Hf2Ta3Nb3C8 (space group C2/m, no. 12), titanium substituting for hafnium (TiHf), 1 in 4
functional: HSE06 hybrid DFT
substitution energy E_sub: 0.01 eV

HgBi2 (space group P-3m1, no. 164)
functional: v2-sregTM
density of states within about 0.2 eV of the Fermi energy: 0.298 states/eV per atom

Ti2AgCu3 (space group P3m1, no. 156)
functional: r2SCAN meta-GGA
density of states within about 0.2 eV of the Fermi energy: 0.815 states/eV per atom

Mn2Fe3Pd3Ni2 (space group P4mm, no. 99), platinum substituting for nickel (PtNi) (next to 4 Fe, 4 Mn and 4 Ni), 25% Pt
functional: DFT (PBEsol)
remark: not the ground state
lattice parameter along the a axis: 2.689 Å
lattice parameter c: 17.89 Å
average distance from the dopant site to its 12 nearest neighbors: 2.624 Å
change in average atomic volume: 2.117 %

ordered Ag3In0.5Al0.5 (space group P4/mmm, no. 123), neutral aluminum monovacancy (VAl), 32-atom cell, from the pure elements
functional: r2SCAN meta-GGA
formation enthalpy: 0.71 eV

In7P2As2Sb3 (space group P1, no. 1), neutral indium monovacancy (VIn) (site 6 of 7), 28-atom cell, from the pure elements
functional: DFT (PBEsol)
formation enthalpy: 2.45 eV

TiCu4ZnAl2 (space group P4/mmm, no. 123)
functional: HSE06 hybrid DFT
density of states within about 0.4 eV of the Fermi energy: 0.317 states/eV per atom

Mg2NbSb3 (space group Cmcm, no. 63)
functional: HSE12s
calculated E_gap: 0.00 eV

(101) VMo4GeSi2 surface (space group I4/mcm, no. 140), 6.5 Å film
functional: r2SCAN meta-GGA
surface energy: 2.24 J m⁻²

ordered Sr0.25Ca0.75Pt2 (space group Cm, no. 8), lanthanum substituting for calcium (LaCa) (next to 1 Ca, 12 Pt and 3 Sr), 1 in 9
functional: r2SCAN-L
remark: doubtful: it includes the strain energy of another functional's geometry
substitution energy E_sub: -0.44 eV

ZrNb3Al2C2 (space group P3m1, no. 156)
functional: HSE06 hybrid DFT
density of states within about 0.4 eV of the Fermi energy: 0.292 states/eV per atom

Pb2CdSSe2 (space group Imm2)
functional: OFR2
remark: doubtful
electron effective mass m*: 0.18 m_e

Cu2GaBS4 (space group Ama2)
functional: PET-MAD-S 1.6 (machine-learned potential)
heat of formation: -0.55 eV/atom

MgRu2Ge2 (space group P4/mbm, no. 127), neutral magnesium-on-ruthenium antisite (MgRu), 30-atom cell, from the pure elements
functional: SevenNet-0 (machine-learned potential)
formation enthalpy: 0.14 eV

(100) Y4CSn2 surface (space group I4/mmm, no. 139), 7.1 Å film
functional: r2SCAN meta-GGA
work function: 3.24 eV

MgCdZnS3 (space group P63mc), (10-10) surface, 6.9 Å film
functional: r2SCAN meta-GGA
ionization potential: 4.66 eV

(110) Hf2Zr3C2N3 surface (space group I4/mmm, no. 139), 4.6 Å film
functional: HSE12s
calculated E_gap: 0.00 eV

(11-20) Mg2HgZn2Se5 surface (space group R3m, no. 160), 8.3 Å film
functional: HSE03
calculated minimum direct band gap: 2.354 eV

(010) Sc4NS surface (space group C2/m, no. 12), 10.0 Å film
functional: DFT (PBEsol)
surface energy: 1.60 J m⁻²

Cs2CaCd2O4 (space group C2/m, no. 12), nitrogen substituting for oxygen (NO) (6-fold site), 1 in 12
functional: DFT (PBEsol)
cell spin magnetic moment: 1 Bohr magnetons
highest spin magnetic moment among all atomic sites: 0.701 Bohr magnetons

(010) Ca2PbSnO6 surface (space group P21/c, no. 14), 11.6 Å film
functional: DFT-LDA
remark: doubtful: it includes the strain energy of another functional's geometry
surface energy: 1.41 J m⁻²

TiNb5Co16Al2 (space group Fmmm, no. 69)
functional: r2SCAN meta-GGA
remark: doubtful: the average over energy may be far from the value at the Fermi level itself, and can even change the other way
density of states within about 0.4 eV of the Fermi energy: 0.693 states/eV per atom

TiHf2NbC4 (space group R3m)
functional: HSEsol
calculated E_gap: 0.00 eV

Ba6O5F (space group C2/m), S substituting for O (site 3 of 3), 1 in 15
functional: r2SCAN meta-GGA
density of states within about 0.4 eV of the Fermi energy: 0.190 states/eV per atom

HgAs2 (space group P-3m1, no. 164)
functional: PET-OMAD-S+D3(BJ) (machine-learned potential)
C44: 23.20 GPa
Hill-averaged Poisson ratio: 0.342
polycrystalline longitudinal elastic wave velocity vl: 2.793 km s⁻¹
polycrystalline shear wave velocity: 1.368 km s⁻¹
Debye temperature from elastic constants: 165.6 K

Ta5Si3 (space group Fmmm, no. 69), antimony substituting for tantalum (SbTa) (4-fold site), 1 in 20
functional: r2SCAN meta-GGA
lattice parameter along the a axis: 9.260 Å
b lattice parameter: 9.264 Å
lattice parameter c: 11.84 Å
average distance from the dopant site to its 4 nearest neighbors: 2.626 Å
change in average atomic volume: 0.532 %

LaAl3Si (space group I4mm, no. 107), neutral aluminum monovacancy (VAl) (4-fold site), 25-atom cell
functional: r2SCAN meta-GGA
mean radial displacement of the defect's first coordination shell (positive outward): -0.133 Å
max. displacement of host atoms: 0.244 Å

(010) SrZn2Al5 surface (space group Immm, no. 71), 14.6 Å film
functional: r2SCAN+SOC
density of states within about 0.2 eV of the Fermi energy: 0.352 states/eV per atom

La4Cs4SeS3Te4 (space group R3m, no. 160)
functional: DFT (PBEsol)
one-third of the trace of the high-frequency dielectric tensor: 5.900
static refractive index n(0) averaged over directions: 2.429

Chevrel-phase YMo6Se8, neutral molybdenum monovacancy (VMo), 30-atom cell
functional: DFT (PBEsol)
density of states within about 0.4 eV of the Fermi energy: 0.353 states/eV per atom

Y2Ta3NbGe4 (space group C222, no. 21)
functional: PET-OMAD-S (machine-learned potential)
volume per atom: 19.0 Å³/atom

In3BiSe (space group P21/m), (100) surface, 6.5 Å film
functional: HSE06 hybrid DFT
remark: doubtful: it includes the strain energy of another functional's geometry
surface energy: 0.27 J m⁻²